Computed values

Crystal & Symmetry & System & Functional & Result \\
\hline
Ca2Ge3O8 & C2/m & temperature: 300, mass of: Ge, mass: 47.9 & Boltzmann equation in r²SCAN, with Ge's mass set to 47.9 & relative coherence contribution to the lattice thermal conductivity at room temperature (BTE, r2SCAN, one element's mass changed) 6.88 %; four-phonon scattering fraction for heat-carrying modes at room temperature from the Boltzmann transport equation with r2SCAN and an altered atomic mass for one element 6.5 %; phonon mean free path at 50% cumulative lattice thermal conductivity at room temperature (BTE, r2SCAN, one element's mass changed) 37.5 nm; r2SCAN phonon thermal conductivity in the a direction at room temperature from Boltzmann transport theory with one element's mass artificially altered 7.75 W/(m·K); b-axis lattice thermal conductivity at room temperature (BTE, r2SCAN) with the atomic mass of one element changed 6.27 W/(m·K); κL along c at room temperature (r2SCAN BTE, mass of one atomic species changed) 10.42 W/(m·K) \\
ordered Mg0.8Zn0.2Se & Cmc21 & - & evGW0 from r²SCAN & smallest direct gap from eigenvalue self-consistent GW0 4.38 eV \\
ScAl2B6 & P6/mmm & - & r²SCAN & bulk modulus 196 GPa \\
SrMg(CO3)2 & R-3 & - & r²SCAN & crystal density 3.36 g/cc; E_hull (compound itself excluded from the hull) 10 meV per atom; cohesive energy Ec 5.91 eV atom⁻¹ \\